Calculated properties

Task: estimate the PW6B95-D3(BJ)//ωB97X-D3(BJ) result for the product complex of the gas-phase silylation Sc(Me-amd)Cp2 + Si2H6 → Sc(SiH3)Cp2 + SiH3N(C(CH3)(NCH3))(CH3) (singlet; Me-amd: N,N'-dimethylacetamidinate) (remark: not checked against measurements).
Answer: enthalpy at 298 K relative to the separated reactants 39.5 kJ/mol

Task: estimate the rev-vdW-DF2 result for atomic Cu adsorbed on Al-terminated θ-CuAl2(001) precovered with 19.2 H per nm² (1.46 nm² cell).
Answer: net Bader charge on the adsorbate -0.09 e, work function change on adsorption -0.34 eV and highest harmonic wavenumber of the adsorbate 221 cm-1

Task: estimate the optB88-vdW on rev-vdW-DF2 geometries result for an ordered monolayer of the phosphonic acid C18H39O3P (R-PO(OH)2 → RPO3H* + ½ H2, R = octadecyl) on pristine Pd(111) (remark: not checked against measurements; r2SCAN+rVV10's magnetism here may be an artefact; a small difference, which magnifies errors; at one density or more, without spin, though the layer may be magnetic).
Answer: reaction energy per added molecule (on going from 3.81 to 4.36 per nm², negative if favourable) -2.6 eV and reaction energy per added molecule (on going from 4.36 to 5.09 per nm², negative if favourable) -1.8 eV

Q: What does r2SCAN give for a Zn atom (neighbours O at 1.92, 1.95 and 1.96 Å; H at 1.57 Å; nearest metal Zn at 2.93 Å; 1.57 Å from the defect) at interstitial H (charge -1; as H on metal; nearest metals Zn at 1.6 Å, Zn at 1.7 Å, Zn at 2.8 Å, Zn at 3.1 Å and Zn at 3.2 Å) in amorphous oxide of Ga and Zn in the atomic ratio 1:5 (remark: not checked against measurements; a learned potential made the glass; usually not the lowest form at this charge; includes a lasting rearrangement of the glass; without the cell's charged background, about 0.2 eV higher per unit of positive charge; with the core hole its sign may differ)?
A: The initial-state Zn 1s binding-energy shift (relative to its element's mean in the defect-free film) is -0.09 eV and the initial-state Zn 1s binding-energy shift (relative to the same atom without the defect) is -0.05 eV.

Task: estimate the harmonic transition-state theory on optB88-vdW//rev-vdW-DF2 result for Si3H8* → SiH3SiH2* + SiH3* on Co-precovered, Si-terminated CoSi2(111) (5.4 Co/nm²) (cell cross-section 1.12 nm^2) (remark: the same calculation in rev-vdW-DF2 missed its lab check on clean surfaces' barriers; a pose with a barely broken bond is lower; an adsorbed state may be short-lived; it may split as it lands; the program warned about an electronic state; the path may rise further; only an estimate, as no saddle converged).
Answer: log10 of the forward rate constant in s⁻¹ (200 °C) 9.2, log10 of the forward rate constant in s⁻¹ (300 °C) 9.8 and log10 of the forward rate constant in s⁻¹ (400 °C) 10.3

Task: estimate the ωB97M-V/SMD//B3LYP-D4 result for the cleavage of the Si–O bond by aqueous HF2⁻ in the SiF3-OSi(OH)F2 cluster model of SiO2 (1 M etchant, 3 more waters treated explicitly, associative channel, distinct from the lowest-lying path found) (remark: this method missed its lab check; rough, as a constrained structure stands in for a saddle).
Answer: Gibbs energy barrier at 25 °C (largest rise from the reactants or any minimum reached first) 35.2 kJ/mol

Q: What does harmonic transition-state theory on RPBE//rev-vdW-DF2 give for MoCl4* → MoCl3* + Cl* on I-precovered, Si-terminated tetragonal MoSi2(112) (5.6 I/nm²) (cell cross-section 1.24 nm^2) (remark: the barrier may be too high, as the path starts above the reactants' lowest state; the saddle has no imaginary mode on a rigid slab; the surface itself rearranges; the layer rearranges into a higher form than its reference, and a lower one may exist; the search may have missed a lower arrangement of the layer; may be too fast, as any rise to the separated fragments isn't counted)?
A: The log10 of the reaction probability per collision from the gas (300 °C, if the layer doesn't block it) is -35.0.

Q: What does ωB97M-V//ωB97X-D3(BJ) give for the gas-phase dissociative electron attachment e⁻ + CoCp(SMe2) → CoCp⁻ + Me2S (remark: not checked against measurements; a structure keeps a stray imaginary mode)?
A: The thermochemical threshold energy at 0 K is 0.69 eV.

Q: What does PBEsol give for a single Ni adatom on monolayer h-BN under 1.5% of biaxial tension (remark: the same calculation in r2SCAN+rVV10 missed its lab check on metal adatoms)?
A: The adsorption energy from the free atom (negative if bound) is -1.644 eV.

Task: estimate the r2SCAN result for a pair made of an aluminum substitutional on yttrium and a silicon substitutional on yttrium in cubic O3Y2 (charge +1, C1 symmetry, atom: the defect's Al, with 5 O as neighbours).
Answer: on-site force constant (stiffest axis, with all other atoms held) 19.9 eV/Å², on-site force constant (middle axis, with all other atoms held) 16.7 eV/Å² and on-site force constant (softest axis, with all other atoms held) 9.10 eV/Å²

Q: What does HSE06-D3(BJ)//r²SCAN+rVV10 give for the ligand transfer Cl* + Ga(CH3)3 → CH3* + GaCl(CH3)2, which hands CH3 to a top Cu atom (originally bonded to 3 Cl) on CuCl(110) (1.60 nm² cell) (remark: not checked against measurements; other bonds change too; the product has a lower form; the whole slab distorted, so it may not be the real surface)?
A: The reaction energy (from the separated reactants to the separated products) is 1.31 eV and the desorption energy of the gaseous product is 1.46 eV.

Q: What does r²SCAN+rVV10 give for the reaction O-H* + O-Zr(NMe2)3* → (O)2Zr(NMe2)2* + HNMe2 (later ligand exchange; following O-H* + Zr(NMe2)4 → O-Zr(NMe2)3* + HNMe2; the grafted Zr is bonded to two O and one OH of the surface) on hydroxylated monoclinic HfO2(001), with 7.6 bridging OH per nm² (slab area 1.06 nm² per cell) (remark: this method missed its lab check on barriers)?
A: The activation barrier is 0.48 eV, the reverse barrier (from the adsorbed products) is 1.20 eV and the overall barrier (largest rise from any state to a later one, desorption included) is 1.26 eV.

Q: What does RPBE//rev-vdW-DF2 give for SiF2N(CH3)2* dissociation into N(CH3)2* and SiF2* on the Si/Ti-terminated Ti5Si3(0001) surface (remark: the program warned about an electronic state; the barrier may be too low, as DFT didn't follow the whole path)?
A: The activation barrier from the adsorbed reactant is 1.27 eV.

Q: What does harmonic transition-state theory on r²SCAN+rVV10//rev-vdW-DF2 give for the O-transfer step from adsorbed CF3C(O)O to the Rh(100) surface, CF3C(O)O* → CF3CO* + O* (remark: the same calculation in rev-vdW-DF2 missed its lab check on barriers)?
A: The log10 of the forward rate constant in s⁻¹ (200 °C) is 5.3, the log10 of the forward rate constant in s⁻¹ (300 °C) is 6.5, the log10 of the forward rate constant in s⁻¹ (400 °C) is 7.3 and the log10 of the backward rate constant in s⁻¹ (300 °C, per site at unit coverages) is 2.2.

Task: estimate the HSE06 result for a gallium substitutional on lanthanum in hexagonal La2O3 (space group No. 164) (μ_i = μ_i(pure element) for every species) (remark: a hybrid suits this metal reservoir poorly; not checked against measurements).
Answer: formation energy with Fermi level in mid gap 4.59 eV, most stable charge with Fermi level in mid gap 0.00 e, formation energy with Fermi level at valence band top (charge +3) 1.93 eV, formation energy with Fermi level at valence band top (charge +2) 2.41 eV, formation energy with Fermi level at valence band top (charge 0) 4.59 eV and formation energy with Fermi level at valence band top (charge -2) 12.68 eV

Q: What does ωB97M-V/C-PCM//B3LYP-D4 give for rupture of the Ga–O linkage of Ga(OH)2(H2O)-OGa(OH)2(H2O) (a molecular model of Ga2O3) in water on attack by HO2⁻ (whose O–O linkage stays intact) (3 extra explicit H2O, [etchant] = 1 M, incoming ligand coordinates to the metal first) (remark: this method missed its lab check; the metal has fewer neighbors than in many solids, so may react far more easily than its film; the metal may hold too few waters; ωB97M-V's barriers on metals are below measured ones; forms with a further bridge, which can be much lower, were left out)?
A: The Gibbs energy barrier at 25 °C (largest rise from the reactants or any minimum reached first) is 36.0 kJ/mol and the log10 of the Eyring rate per bond in s⁻¹ (25 °C, 1 mol/L of etchant) is 6.5.

Task: estimate the HSE06-D3(BJ)//r²SCAN+rVV10 result for the etch step (*N)2(*NH)Si(NH2) + HF(g) + H2O(g) → (*N)(*NH)SiF(NH2) + *NH + H2O(g) (HF breaking the Si-N back bond (to *N), with H2O as the proton's relay) on NH2/NH-terminated a-Si3N4 (4.3 NH2 nm⁻², 4.3 NH nm⁻²) (Si site with initial Si-N bond lengths of 1.71, 1.71, 1.81 and 1.85 Å, cleavage of the 1.81 Å bond, 1.16 nm² surface cell) (remark: not checked against measurements; a better way to the gas may need less; its edge-sharing tetrahedra may be unusually reactive; one patch of a glass that a learned potential made; one site of one small amorphous model; the surface is metastable, as it has a lower form).
Answer: desorption energy of the gaseous product 0.52 eV

Q: What does r2SCAN give for an O atom (bonded to 3 Ga at 1.82 to 1.93 Å) (the lower in coupling of 2 such) in amorphous Ga-Zn oxide (Ga:Zn = 5:1) (defect-free, quenched sample 3) (remark: such values missed their lab check; a learned potential made the glass; the sign means little, as η is near 1)?
A: The quadrupole coupling C_Q of ¹⁷O is 4.47 MHz and the field-gradient asymmetry η is 0.96.

Task: estimate the r²SCAN ΔSCF on HSE06 geometries result for an O atom (bonded to 2 Si at 1.61 to 1.63 Å with an angle of 149°; 3.4 Å from the defect's centre; 1.4 Å into the amorphous SiO2 from the interface) at an O vacancy (charge 0; 4.6 Å into the amorphous SiO2 from the interface) in a stack of m-HfO2(001)/a-SiO2 heterostructure (remark: atoms' shifts narrowly missed their lab check; one small model of the interface; includes this model's interface dipole).
Answer: core-level O 1s binding-energy shift (relative to the mean line inside the monoclinic HfO2 without the defect) 1.44 eV

Q: What does LAK on r²SCAN geometries give for a Zn atom (bonded to 4 O; to 5 O without the defect; 3.90 Å from the defect) at interstitial H (charge -1; as H on metal; nearest metals Zn at 1.7 Å, Zn at 1.7 Å, Zn at 2.6 Å, In at 2.6 Å and In at 3.3 Å) in amorphous oxide of In and Zn in the atomic ratio 1:5 (remark: such values missed their lab check; a learned potential made the glass; usually not the lowest form at this charge)?
A: The quadrupole coupling C_Q of ⁶⁷Zn is -14.7 MHz.

Task: estimate the vdW-DF2 result for N2 adsorbed on bare Pt(111) (coverage 0.94 per nm², intact) (remark: the same calculation in r2SCAN+rVV10 missed its lab check).
Answer: adsorption energy (negative if bound) -0.05 eV

Task: estimate the r2SCAN result for a Si vacancy with 2 added H atoms near the Si3N4/Si(001) interface (at a depth of 1.2 Å in the Si from interface 1) (remark: one site in one model; one charge is only metastable; the same calculation in HSE06 missed its lab check).
Answer: transition level above valence band of Si (-1/-2) 1.23 eV

Task: estimate the r²SCAN+rVV10//rev-vdW-DF2 result for F loss from TaF5* to give TaF4* and F* on the Si-terminated (10-12) facet of TaSi2 already carrying 11.8 Si adatoms per nm² (cell cross-section 1.53 nm^2) (remark: the same calculation in rev-vdW-DF2 missed its lab check on clean surfaces' barriers).
Answer: activation barrier from the adsorbed reactant 0.05 eV, energy of the transition state relative to the gas-phase reactant -0.90 eV and energy of the transition state less that on the clean surface, both relative to the gas -0.40 eV

Q: What does CCSD(T)//ωB97X-D3(BJ) give for the gas-phase insertion TiI4 + SiF2 → Ti(SiF2I)I3 (remark: the same calculation in ωB97M-V missed its lab check on transition metals' reaction enthalpies)?
A: The reaction enthalpy at 298 K is -49.3 kJ/mol.

Task: estimate the ωB97M-V/C-PCM//B3LYP-D4 result for the aqueous cleavage of the Ga-As bond of Ga(OH)2(H2O)-AsH2 (a cluster model of GaAs) by water (3 further explicit waters, in pure water, hydrolysis) (remark: this method missed its lab check; the change with temperature is unreliable; the metal has fewer neighbors than in many solids, so may react far more easily than its film; the metal may hold too few waters; ωB97M-V's barriers on metals are below measured ones).
Answer: log10 of the Eyring rate per bond in s⁻¹ (80 °C, in pure water) -0.6 and log10 of the Eyring rate per bond in s⁻¹ (160 °C, in pure water) 0.3

Task: estimate the rev-vdW-DF2 result for an ordered monolayer of the amine C8H19N (R-NH2 → RNH2*, R = octyl) on adsorbate-free ZrN(100) (molecules packed at 3.82 per nm², 2 to a cell) (remark: this kind of calculation missed its lab check; such tilts were far too large).
Answer: mean tilt of the tails from the surface normal 50 degrees

Q: What does one-shot HSE06 on r²SCAN+rVV10 orbitals and geometries give for a t-ZrO2 (112) slab in vacuum (P42/nmc, 8 cation layers) (NH3 adsorbed on both surfaces at 3 per 37 Å² each, indexed to lattice parameters 3.6, 3.6 and 5.2 Å) (remark: not checked against measurements; the bare film is only metastable; it may have no barrier to the lower form; some molecules are loosely bound and turn easily; sensitive to the arrangement of H; only metastable)?
A: The change in ionisation energy from the bare film (from the bulk band edge, mean of both faces) is -1.59 eV.

Task: estimate the ωB97M-V/SMD//B3LYP-D4 with 12 explicit outer waters and a learned potential's vibrations result for the aqueous conversion of [Te(C2H3O2)(OH)3(H2O)2] (octahedral, singlet, ligand bound by 1 carboxyl O) to [Te(C2H3O2)(OH)3(H2O)] (square pyramidal, singlet, ligand bound by 1 carboxyl O) (balanced by liquid water; ligand, in any protonation state: acetate) (remark: not checked against measurements; unsure by about 10 kJ/mol).
Answer: standard Gibbs energy change at 25 °C 18.0 kJ/mol

Q: What does r2SCAN give for a near-interface Si vacancy in Si2N2O/Si(001) (0.9 Å into the Si from interface 1, at a site bonded to 2 N + 2 Si, Fermi level at the VBM of Si, against Si) (remark: one site in one model; a nearby site is lower; a lower state of another sort isn't counted; includes a wider rearrangement of the stack; the carrier is trapped on other atoms nearby; its rebonding leaves an atom further out short of a bond; not checked against measurements)?
A: The formation energy (charge +1) is 3.89 eV, the formation energy (charge 0) is 4.08 eV and the formation energy (charge -1) is 4.75 eV.

Task: estimate the transition-state theory with Eckart tunneling on r²SCAN-D4//ωB97X-D3(BJ) result for the gas-phase reaction Si(CH3)3(NHSi(CH3)3) + SiCl(OSiH3)3 → SiCl(CH3)3 + Si(CH3)3(NHSi(OSiH3)3) (second reactant: a molecular model of a chloride; surface modeled: silica) (remark: not checked against measurements; part of the path wasn't followed, so the barrier may be higher).
Answer: log10 of the rate constant in cm³ molecule⁻¹ s⁻¹ (100 °C, high-pressure limit) -30.9, log10 of the rate constant in cm³ molecule⁻¹ s⁻¹ (200 °C, high-pressure limit) -28.3, log10 of the rate constant in cm³ molecule⁻¹ s⁻¹ (300 °C, high-pressure limit) -26.6 and log10 of the rate constant in cm³ molecule⁻¹ s⁻¹ (400 °C, high-pressure limit) -25.3

Task: estimate the G0W0 from r²SCAN + r²SCAN relaxation energies result for Sr on Ga's site in GaAl3P4 (space group P-43m) (an ordered alloy) (remark: not converged with the cell's size; not checked against measurements).
Answer: transition level above valence band (0/-1) 0.73 eV

Task: estimate the PBEsol on r²SCAN geometries result for Au on Ru's site in Ru2Al3 (space group I4/mmm) (remark: not checked against measurements).
Answer: solution energy (against bulk Au and bulk Ru) 0.48 eV